Simulation summary

At the r2SCAN with spin-orbit coupling level, ordered GaSb0.5P0.5 (I-42d) shows a r2SCAN valence-band split-off energy of 0.401 eV, a spin splitting at the top of the valence band with the r2SCAN meta-GGA of 0.000 meV, a VBM k-linear spin-splitting strength (r2SCAN+SOC) of 0.18 eV Å, a r2SCAN Rashba fraction of the VBM spin texture of 0.00 % and a proportion of spin along one axis at the top of the valence band (r2SCAN meta-GGA) of 50 %.
At the r2SCAN with spin-orbit coupling level, BeZnTe2 (P-4m2) shows a r2SCAN valence-band split-off energy of 0.886 eV, a spin splitting at the top of the valence band with the r2SCAN meta-GGA of 0.000 meV, a VBM k-linear spin-splitting strength (r2SCAN+SOC) of 0.03 eV Å, a r2SCAN Rashba fraction of the VBM spin texture of 0.00 % and a spin splitting at the bottom of the conduction band with the r2SCAN meta-GGA of 0.000 meV.